strontium thioaluminate (SrAl2S4) in P21
functional: an estimate of Eu²⁺'s light (r2SCAN+U ΔSCF and a learned potential's force constants, scaled to measurement)
predicted 5d → 4f emission energy E_em of Eu²⁺: 2.76 eV

ordered Cs0.5K0.5SiH3 in R-3m
functional: an estimate of the light of Eu²⁺ (r2SCAN+U ΔSCF, scaled to measurement, and a learned potential's force constants for a structure that it relaxed and DFT didn't)
predicted 5d → 4f emission energy E_em of Eu²⁺: 2.12 eV

CaBaSiSeS3 in Pnma
functional: an estimate of Eu²⁺'s light (r2SCAN+U ΔSCF and a learned potential's force constants, scaled to measurement)
predicted 5d → 4f emission energy E_em of Eu²⁺: 2.47 eV

Na3B7O12 in I-43d
functional: an estimate of Eu²⁺'s light (r2SCAN+U ΔSCF and a learned potential's force constants, scaled to measurement)
predicted 5d → 4f emission energy E_em of Eu²⁺: 2.51 eV

LiKSiF6 in F-43m
functional: an estimate of Eu²⁺'s light (r2SCAN+U ΔSCF and a learned potential's force constants, scaled to measurement)
predicted 5d → 4f emission energy E_em of Eu²⁺: 3.87 eV

calcium thiosilicate (Ca2SiS4) in Pnma
functional: an estimate of Eu²⁺'s light (r2SCAN+U ΔSCF and a learned potential's force constants, scaled to measurement)
predicted 5d → 4f emission energy E_em of Eu²⁺: 1.93 eV

SrBa2Br6 in Immm
functional: an estimate of Eu²⁺'s light (r2SCAN+U ΔSCF and a learned potential's force constants, scaled to measurement)
predicted 5d → 4f emission energy E_em of Eu²⁺: 3.08 eV